Computed values

Crystal & Space group & Theory & Result & experimental value \\
\hline
InGa3N4 & Pmn21 & r²SCAN & mass per unit volume 6.41 g cm⁻³; formation energy ΔE$_{cp}$ relative to the most competing phases 19 meV/atom; cohesive energy 4.25 eV per atom & - \\
ScZrS$_{3}$ & #156 & r²SCAN & mass per unit volume 3.55 g cm⁻³; formation energy ΔE$_{cp}$ relative to the most competing phases 132 meV/atom; cohesive energy 5.62 eV per atom; total density of states (TDOS) at E$_{F}$ 0.41 per eV per atom & - \\
Cr2IBrCl2 & Pm & r2SCAN+rVV10 & mass per unit volume 3.93 g cm⁻³; cohesive energy 3.27 eV per atom & - \\
Nd2AlO3N & I4mm & r²SCAN & mass per unit volume 7.27 g cm⁻³; formation energy ΔE$_{cp}$ relative to the most competing phases 23 meV/atom & density 7.23 g/cm³ (tetragonal, X-ray density from lattice parameters) \\
L21 Ru$_{2}$VSi & - & GGA-PBE & mass per unit volume 8.94 g cm⁻³; formation energy ΔE$_{cp}$ relative to the most competing phases -111 meV/atom; cohesive energy 6.42 eV per atom; total density of states (TDOS) at E$_{F}$ 0.59 per eV per atom & - \\
AcTaO4 & Cmc21 & r2SCAN+rVV10 & mass per unit volume 9.29 g cm⁻³; cohesive energy 7.51 eV per atom & - \\
NaMgSbO$_{4}$ & #2 & r²SCAN & mass per unit volume 4.23 g cm⁻³; formation energy ΔE$_{cp}$ relative to the most competing phases 46 meV/atom; cohesive energy 4.47 eV per atom & - \\
ZnMo$_{2}$O$_{7}$ & #4 & r²SCAN & mass per unit volume 3.62 g cm⁻³; cohesive energy 5.23 eV per atom & - \\
KZr$_{2}$Se$_{4}$ & #10 & GGA-PBE & mass per unit volume 4.37 g cm⁻³; formation energy ΔE$_{cp}$ relative to the most competing phases -51 meV/atom; cohesive energy 4.82 eV per atom; total density of states (TDOS) at E$_{F}$ 0.38 per eV per atom & - \\
Ba$_{3}$YB$_{3}$N$_{6}$ & #166 & GGA-PBE & mass per unit volume 4.38 g cm⁻³; formation energy ΔE$_{cp}$ relative to the most competing phases 205 meV/atom; cohesive energy 5.60 eV per atom & - \\
Sr2NiMnO6 & Fm-3m & r2SCAN+U & mass per unit volume 5.66 g cm⁻³; formation energy ΔE$_{cp}$ relative to the most competing phases 107 meV/atom; total density of states (TDOS) at E$_{F}$ 0.55 per eV per atom & - \\
cotunnite-type SrH2 & Pnma & r²SCAN & mass per unit volume 3.35 g cm⁻³; formation energy ΔE$_{cp}$ relative to the most competing phases -573 meV/atom; cohesive energy 2.82 eV per atom & density 3.26 g/cm³ (orthorhombic), cohesive energy 2.69 eV per atom \\
LiCe$_{3}$N$_{3}$Te$_{2}$ & #160 & r2SCAN+rVV10 & mass per unit volume 6.67 g cm⁻³; formation energy ΔE$_{cp}$ relative to the most competing phases 108 meV/atom; cohesive energy 5.39 eV per atom & - \\
NdNiSn$_{2}$ & #65 & r²SCAN & mass per unit volume 8.00 g cm⁻³; formation energy ΔE$_{cp}$ relative to the most competing phases 32 meV/atom; total density of states (TDOS) at E$_{F}$ 0.55 per eV per atom & - \\
Tb$_{2}$ThNi$_{2}$ & #12 & r²SCAN & mass per unit volume 9.78 g cm⁻³; formation energy ΔE$_{cp}$ relative to the most competing phases 11 meV/atom; total density of states (TDOS) at E$_{F}$ 0.78 per eV per atom & - \\
barium imide & #72 & r2SCAN+rVV10 & mass per unit volume 4.68 g cm⁻³; formation energy ΔE$_{cp}$ relative to the most competing phases 17 meV/atom; cohesive energy 3.89 eV per atom & - \\
U$_{2}$SiSb & #12 & r²SCAN & mass per unit volume 9.75 g cm⁻³; cohesive energy 5.03 eV per atom; total density of states (TDOS) at E$_{F}$ 0.331 per eV per atom & - \\
LaNi$_{4}$Cd & #65 & r²SCAN & mass per unit volume 8.58 g cm⁻³; formation energy ΔE$_{cp}$ relative to the most competing phases 52 meV/atom; cohesive energy 4.13 eV per atom; total density of states (TDOS) at E$_{F}$ 0.76 per eV per atom & - \\
Ta$_{2}$SiAs$_{2}$ & #119 & r²SCAN & mass per unit volume 10.79 g cm⁻³; formation energy ΔE$_{cp}$ relative to the most competing phases 10 meV/atom; cohesive energy 5.84 eV per atom; total density of states (TDOS) at E$_{F}$ 0.22 per eV per atom & - \\
Cs$_{4}$AuH$_{3}$ & #229 & r2SCAN+rVV10 & mass per unit volume 4.91 g cm⁻³; formation energy ΔE$_{cp}$ relative to the most competing phases 53 meV/atom; cohesive energy 1.99 eV per atom & - \\
Ag5Ga5Te6S4 & P2 & r2SCAN+rVV10 & mass per unit volume 5.64 g cm⁻³; formation energy ΔE$_{cp}$ relative to the most competing phases 37 meV/atom; cohesive energy 3.31 eV per atom & - \\
Rh5AuZn4 & P4/mmm & r²SCAN & mass per unit volume 11.69 g cm⁻³; formation energy ΔE$_{cp}$ relative to the most competing phases 69 meV/atom; cohesive energy 3.91 eV per atom; total density of states (TDOS) at E$_{F}$ 0.89 per eV per atom & - \\
BaAuAl & #194 & r2SCAN+rVV10 & mass per unit volume 6.91 g cm⁻³; formation energy ΔE$_{cp}$ relative to the most competing phases 127 meV/atom; cohesive energy 3.81 eV per atom; total density of states (TDOS) at E$_{F}$ 0.79 per eV per atom & - \\
ThPBr & #59 & r2SCAN+D4 & mass per unit volume 5.91 g cm⁻³ & - \\